HSE06 predicts that a substitutional silver impurity at the hafnium site in m-HfO$_2$ (charge +2, spin 1/2, about C1 symmetry, nucleus: O with 1 Ag at 2.10 Å and 3 Hf at 2.23 to 2.50 Å, 2.56 Å from the atom with the most spin) has a net p spin on the atom (in its PAW sphere) of 0.069 electrons.
r2SCAN gives an O atom (of a hydroxyl; neighbours Ga at 1.96 Å (which has 5 O), In at 2.26 Å (6 O), In at 2.26 Å (6 O); H at 1.004 Å; 1.0 Å from the defect) at interstitial H (charge +1; as a hydroxyl; nearest metals Ga at 2.5 Å, Ga at 2.5 Å, Zn at 2.6 Å, In at 2.7 Å and In at 2.7 Å) in amorphous InGaZnO_x (In/Ga/Zn molar ratio 2/1/2) (remark: such values missed their lab check; a learned potential made the glass; includes a lasting rearrangement of the glass) a quadrupole coupling C_Q of ¹⁷O of -3.69 MHz and a field-gradient asymmetry η of 0.55.
LAK ΔSCF on r²SCAN geometries gives an In atom (neighbours O at 2.08, 2.11, 2.14, 2.17 and 2.21 Å; nearest metal Zn at 3.00 Å; 2.44 Å from the defect) at an O vacancy (charge +2; the missing O was bonded to 3 In and 1 Zn; nearest metals Zn at 2.2 Å, In at 2.4 Å, In at 2.5 Å, In at 2.6 Å and In at 3.0 Å) in amorphous InGaZnO_x (In/Ga/Zn molar ratio 5/1/3) (remark: not checked against measurements; a learned potential made the glass; without the cell's charged background, about 0.2 eV higher per unit of positive charge) a core-level In 3d binding-energy shift (relative to its element's mean in the defect-free film) of 0.55 eV.
r²SCAN+rVV10 predicts that the reaction Fe(NH3)* + 2 Cl* → Fe vacancy + FeCl2(NH3)(g) at a top Fe atom (originally bonded to 5 Cl) on (10$\bar{1}$4) surface of FeCl$_2$ (1.50 nm² cell) (remark: not checked against measurements; includes a rearrangement of the surface; the vacancy's form may be peculiar to r2SCAN+rVV10) has a desorption energy of the etch product of 2.19 eV.
optB86b-vdW on r²SCAN geometries predicts that a substitutional indium impurity at the carbon site in cubic ZrC (#225) (rich limits set by the pure elements or spontaneous vacancies, ignoring other compounds) (remark: not checked against measurements) has a solution energy (Zr-rich, In from bulk In) of 4.39 eV and a solution energy (C-rich, In from bulk In) of 5.57 eV.
r²SCAN on r²SCAN+rVV10 geometries predicts that a C atom (in C6H5CoO; bonded to O and Co, and to 2 Cu of the surface) of the adsorbed product of the step CoCp(CO)2 → Co(C5H5)(CO)* + CO* on bare Cu(110) (coverage 0.93 per nm²) (remark: the product may have lower forms) has a Bader charge of C (ground state) of 0.66 e, a Bader charge of C (with the core hole, counting its charge) of -0.01 e and an adsorbate's gain of Bader electrons with the core hole (which overstates the charge transfer) of 0.98.
r²SCAN+rVV10 gives O-adsorbed Rh(111) (θ = 4.0 O/nm², initially adsorbate-free surface) (0.75 nm² cell) (remark: from a provisional projection; r2SCAN+rVV10's magnetism here may be an artefact) a mean ICOHP of the intact back bonds to Rh before the modification (surface Rh bonded to 1 O of the added atoms) of -1.27 eV and a mean ICOHP of the intact back bonds to Rh after the modification (surface Rh bonded to 1 O of the added atoms) of -1.14 eV.
HSE06 predicts that a substitutional magnesium impurity at the hafnium site adjacent to an oxygen vacancy in HfZrO$_4$ (#7) (polar orthorhombic phase, Hf and Zr in alternate (001) planes, charge +1, spin 1/2, on the O site with 2 Hf and 1 Zr at a mean 2.11 Å, about C1 symmetry, nucleus: O with 2 Zr at 2.15 to 2.26 Å and 1 Mg at 2.21 Å, with the most spin) (remark: this charge is never the stable one) has a net p spin on the atom (in its PAW sphere) of 0.671 electrons.
TASK gives an As vacancy near the interface of Al2O3 on In0.5Ga0.5As(110) (5.0 Å into the In0.5Ga0.5As from interface 1, the upper (110) face of In0.5Ga0.5As against Al2O3, at a site bonded to 2 Ga + 2 In) (remark: one site in one model; a metastable level in HSE06; includes a wider rearrangement of the stack; the same calculation in HSE06 missed its lab check) a transition level above valence band of In0.5Ga0.5As (+1/0) of 0.50 eV.
r²SCAN on HSE06 geometries gives Al on Si's site next to Be on Si's site in 4H-SiC (P63mc) (4H polytype, charge 0, spin 1/2, on the hexagonal site of Si and the quasi-cubic site of Si, about Cs symmetry, nucleus: C with 1 Be at 1.74 Å, 2 Si at 1.85 Å and 1 Al at 2.08 Å, 3.05 Å from the atom with the most spin) (remark: the ground state is unsure; may be spin-contaminated; rough, as it's sensitive to the k-mesh; in a test radical the isotropic part was over 25% off the all-electron value) an isotropic ¹³C hyperfine coupling a of 15.0 MHz and an axial ¹³C hyperfine coupling b (A∥ = a + 2b) of -8.20 MHz.
r²SCAN on HSE06 geometries predicts that a substitutional gold impurity adjacent to a substitutional sulfur impurity in c-Si (charge 0, spin 1/2, about Cs symmetry, nucleus: S with 3 Si at 2.31 Å and 1 Au at 2.77 Å, part of the defect, 2.77 Å from the atom with the most spin) has a quadrupole coupling eQVzz/h of ³³S of 20.8 MHz and a net spin on the atom (in its Voronoi cell) of 0.011 electrons.
r²SCAN+rVV10 gives a Pt atom (bonded to 3 C, and to 2 N of the surface) of adsorbed Pt(MeCp)Me3 (with a ligand detached from its metal) on bare AlN(10-10) (coverage 1.08 per nm²) (remark: partly dissociated, with a bond stretched by over 18%) a shortest bond length Pt-C of 2.05 Å, a longest bond length Pt-C of 2.07 Å, a shortest bond length Pt-N (to the surface) of 2.33 Å, a longest bond length Pt-N (to the surface) of 2.39 Å and a height above the adsorbate-free surface's top heavy atom of 1.9 Å.
RPBE//rev-vdW-DF2 predicts that SiH$_2$I$_2$ on Si-terminated NbSi$_2$(10$\bar{1}$2) with a preadsorbed CH$_3$O density of 7.8 × 10¹⁴ cm⁻² (1.53 nm² cell) (remark: the same calculation in rev-vdW-DF2 missed its lab check on clean surfaces; the surface itself rearranges; it may split as it lands) has an adsorption energy (negative if bound) of 0.19 eV.
HSE06 gives the (V_O + N) complex near the SiO$_2$/4H-SiC interface, polar faces (0.7 Å into the amorphous SiO2 from interface 2, the C face, (000-1), of 4H-SiC against SiO2) (remark: one site in one model; this method missed its lab check) an isotropic N-14 hyperfine coupling of the atom with the most spin (charge state 0) of 26.0 MHz.
ωB97M-V//ωB97X-D3(BJ) gives gas-phase ligand exchange between NiCl$_2$ and GeH$_4$ to form NiHCl and GeH$_3$Cl (remark: not checked against measurements; the saddle lies below the separated products) an activation enthalpy at 298 K (from separated reactants, triplet path) of 65.3 kJ/mol.
optB88-vdW//rev-vdW-DF2 gives the elementary reaction MoCl$_5$(ads) + SiI$_3$(ads) → MoCl$_4$(ads) + SiClI$_3$(ads) on Si-terminated hex-MoSi$_2$(10$\bar{1}$1) (remark: the same calculation in rev-vdW-DF2 missed its lab check; the surface itself rearranges; an adsorbate has partly split; the path may rise further; a much lower path may exist; only an estimate, as no saddle converged) an activation barrier from the separately adsorbed reactants of 1.52 eV.